Compound & Case & Method & Remark & Result \\
\hline
Hf$_{0.5}$La$_{0.39}$Al$_{0.11}$O$_{1.43}$N$_{0.214}$ glass & - & r2SCAN+rVV10 & a learned potential made the glass & harmonic lattice specific heat C$_{V}$ at 500 K 0.346 kJ/(kg K); harmonic lattice specific heat C$_{V}$ at 600 K 0.356 kJ/(kg K) \\
Ga$_{40}$O$_{60}$ glass (at.%) & Mg interstitial (Mg$_{\mathrm{i}}$) & HSE06 & this method failed its lab check; a learned potential made the glass; the carrier often lies away from the defect; often metastable & CTL standard deviation across sites, (+2/0), relative to E$_{VBM}$ 0.19 eV \\
amorphous Ge48As13Te39 & - & r2SCAN+rVV10 & a learned potential made the glass; this method failed its lab check; its conductivities tend to be low & κ$_{AF}$(600 K) 0.178 W/mK \\
(Al$_{2}$O$_{3}$)$_{0.653}$(SrO)$_{0.347}$ glass & - & r2SCAN+rVV10 & a learned potential made the glass & Cahill-Pohl lower limit to the thermal conductivity at 300 K 1.1 W/mK; high-temperature amorphous limit of thermal conductivity (Cahill–Pohl) 1.4 W/mK; longitudinal speed of sound 6.43 km s⁻¹; S-wave velocity 3.53 km s⁻¹ \\